r²SCAN gives Hf3Te2 in I4/mmm a room-temperature resistivity of 61.4 μΩ cm.
GGA-PBE predicts that RhTa2Se5 in Cmcm has a mass density of 7.14 g/cm^3, a decomposition energy ΔE_d (compound minus competing phases) of 13 meV atom⁻¹, an atomisation energy per atom of 5.12 eV per atom and a density of states at the Fermi energy of 0.40 per eV per atom.
r²SCAN+rVV10 gives LiBiSe2 in I41/amd a mass density of 6.45 g/cm^3 and an atomisation energy per atom of 3.19 eV per atom.
HSE gives CuBe2GaS4 in I-4 a calculated band gap of 3.36 eV.
r²SCAN+rVV10 predicts that CrB-type HfAl (wavelength: 633, thickness: 10) has a metric chroma (C*) of 2, a solar absorptance α_s (flat surface) of 46 %, a T_vis (daylight, 10 nm thick film) of 27 %, a spectral width of the hyperbolic region of 0.00 eV and a difference in %R between polarizations (λ = 633 nm) of 6 points.
r²SCAN predicts that Sc2ZrB4H2 in R-3m has a mass density of 4.31 g/cm^3, a decomposition energy ΔE_d (compound minus competing phases) of 54 meV atom⁻¹, an atomisation energy per atom of 5.66 eV per atom and a density of states at the Fermi energy of 0.31 per eV per atom.
r²SCAN gives NiGaGe in F-43m an E_form of -0.27 eV per atom.
HSE gives Pb2OSe in Pmmn a calculated direct gap E_g^dir of 1.73 eV.
AMSET in r²SCAN predicts that MgZnO2 in P4/mmm (temperature: 300, carriers: holes, doping: 19) has a thermoelectric power from AMSET for 10¹⁹ holes/cm³ at room temperature of 408 μV/K.
strained cells' stresses (r²SCAN) gives KNa2Cu3As2 in R-3m (temperature: 600, bands: hse06, carriers: electrons, doping: 20) a longitudinal elastic stiffness given to AMSET of 65 GPa.
r²SCAN predicts that TcAl3B8 in Fmmm has a mass density of 4.37 g/cm^3, a decomposition energy ΔE_d (compound minus competing phases) of 77 meV atom⁻¹ and a density of states at the Fermi energy of 0.06 per eV per atom.
r²SCAN predicts that Na3PO4 in P21/m has an optical dielectric constant of 2.19, a min. optical phonon freq. of 62 cm⁻¹, a maximum zone-center phonon frequency with LO-TO splitting of 1117 cm⁻¹ and an inverse effective dielectric constant (1/ε_∞ − 1/ε_0) of 0.282.
PBEsol, for the best-conducting or the mean polarisation predicts that LiAu3Al4Ge in Imm2 (wavelength: 633, thickness: 10) has a lowest plasmon energy for the electric field along the most conductive direction or averaged over directions of 15.08 eV.
r²SCAN+rVV10 gives Cu2ZnGeSe4 in I-4 a m_h* along the heaviest direction of 0.64 mₑ, an energy separation between the highest and second-highest valence bands at the VBM k-point of 0.08 eV, a minimum interband spacing to the next-higher band over near-edge electron states of 1.44 eV, a smallest separation ΔE_min to the next band for near-edge hole states of 0.00 eV and a larger of the average electron and hole effective masses of 0.58 mₑ.
r²SCAN, averaged at 300 K gives Ac2MgGeO6 in Fm-3m an avg. m_h* of 1.89 mₑ.
r²SCAN, of the electrons alone, at long wavelengths predicts that NaTlS2 in I4/mcm has an index of refraction of 2.535 and a Δn of 0.531.